Simulation summary

DFT-r2SCAN gives orthorhombic PdSr(010) surface (Cmcm) (Sr termination above Pd) a surface formation energy of 0.5 J/m2. DFT-r2SCAN predicts that the (10-1) surface of Magnéli phase V5O9 (P-1) (ending in O over O, O and 2 V) has an E_vac − EF of 4.9 eV. DFT-HSE06 gives monoclinic lanthanum(III) phosphate(001) surface (P2_1/c) (O termination above 2 O, from the bulk band edges) an ionisation energy of 8.5 eV. r2SCAN+U predicts that the (11-20) face of hexagonal potassium trichloronickelate(II) (P6_3cm) (KCl termination above 2 Cl, from the bulk band edges) has an electron affinity (EA) of 3.1 eV. DD-RSH-CAM gives Cr on W's site in Bi2WO6 (Pca21) a transition level (-3/-4) above Ev of 3.41 eV and a transition level (-3/-4) below Ec of 0.55 eV. DFT-r2SCAN predicts that scrutinyite-type tin(IV) oxide(023) surface (Sn0.25O0.5 (out of SnO2) termination above Sn0.75O1.5 (out of SnO2) and SnO2) has a filled surface-state position with respect to the VB maximum of 0.92 eV, an energy of the lowest unoccupied surface state below the CBM of 0.12 eV and a directionally averaged tensile surface stress of 0.6 N/m. r2SCAN with HSE06 band edges gives an aluminum-on-silicon substitution (AlSi) in monoclinic Ga2Si2O7 (P2_1/c) an acceptor level (0/-1) above Ev of 1.62 eV and an acceptor level (0/-1) below Ec of 4.21 eV. r2SCAN with HSE06 band edges predicts that F on O's site in hexagonal InGaO3 (P63/mmc) (site 4f at 1/3 2/3 0.09, in the growth that favours it most) has a formation energy with the Fermi level at midgap of -1.33 eV. DFT-HSE06 gives wolframite-type scandium orthotantalate(010) surface (2 O termination above Sc, from the bulk band edges) an electron affinity (EA) of 2.3 eV. DFT-HSE06 predicts that a magnesium-on-silicon substitution next to a fluorine-on-oxygen substitution (MgSi–FO) in alpha-quartz silicon(IV) oxide (P3_221) (remark: the host may rearrange around F_O–Mg_Si(+2)) has a net spin moment at charge +2 of 1 μ_B. DFT-r2SCAN gives CuPt-type AgPt(01-12) surface (AgPt termination above AgPt) an E_vac − EF of 4.9 eV. r2SCAN with HSE06 band edges predicts that the molybdenum interstitial (Mo_i) in m-hafnium(IV) oxide (remark: further charges may be stable) has a transition level (+6/+5) above Ev of 0.48 eV, a transition level (+6/+5) below Ec of 5.21 eV, a transition level (+5/+4) above Ev of 1.36 eV, a transition level (+5/+4) below Ec of 4.33 eV, a transition level (+4/+3) above Ev of 1.94 eV and a transition level (+4/+3) below Ec of 3.75 eV.